DFT results

formula & case & method & remark & harmonic free energy of adsorption at 10 Pa (200 °C) [eV] & harmonic free energy of adsorption at 10 Pa (300 °C) [eV] & harmonic free energy of adsorption at 10 Pa (400 °C) [eV] \\
\hline
N,N'-dimethylacetamidinate complex Al(Me-amd)I2 adsorbed on the Al-terminated (100) surface of NiAl & Me-amd: N,N'-dimethylacetamidinate & r²SCAN+rVV10//rev-vdW-DF2 & the same calculation in rev-vdW-DF2 missed its lab check on binding energies; a bond is so stretched that an adsorbate may be little more than its pieces & -2.13 & -1.78 & -1.43 \\